First-principles data

substitutional N on the O site near the interface of Al2O3 on Al0.25Ga0.75N(0001) (a-Al2O3/Al0.25Ga0.75N(000-1) N-face, interface 2, 1.7 Å into the a-Al2O3, site bonded to 3 Al) was studied in r²SCAN (remark: one site in one model; shallow levels aren't counted; includes a wider rearrangement of the stack; the defect moves or rebonds away from this site), where its energetically favoured charge state with EF at the top of the Al0.25Ga0.75N valence band equals 2 e and its thermodynamically stable charge state at EF = E_CBM in Al0.25Ga0.75N equals -1 e.

an N vacancy near the SiO2/Al0.25Ga0.75N interface, polar faces of Al0.25Ga0.75N (1.3 Å into the Al0.25Ga0.75N from interface 1, the metal face, (0001), of Al0.25Ga0.75N against SiO2, at a site bonded to 1 Al + 3 Ga) was studied in r²SCAN (remark: one site in one model; shallow levels aren't counted; the defect moves or rebonds away from this site), where its energetically favoured charge state with EF at the top of the Al0.25Ga0.75N valence band equals 3 e.